DFT results

| Compound | System | Functional | Remark | Barrier to interstitial diffusion of O along [1̄01] [eV] | Barrier to interstitial diffusion of O along [12̄1] [eV] |
|---|---|---|---|---|---|
| O diffusion along the coincidence interface of Rh(111) with N-terminated wurtzite AlN(000-1) | near-coincidence 4:3 cell, rotated through 30°, AlN layer under -0.1% and -0.1% in-plane strain | GGA-PBEsol | the same calculation in r2SCAN missed its lab check; an idealized interface; metastable, as the host can rebuild around the defect | 0.85 | 0.85 |
| O diffusion along the coincidence interface of Cu(111) with N-terminated wurtzite AlN(000-1) | near-coincidence 13:9 cell, rotated through 13.9°, AlN layer under -2.2% and -2.2% in-plane strain | GGA-PBEsol | the same calculation in r2SCAN missed its lab check; an idealized interface; some host atoms leave their sites in the lowest form; the cell's two interfaces act on each other across the thin layer | 0.41 | 0.41 |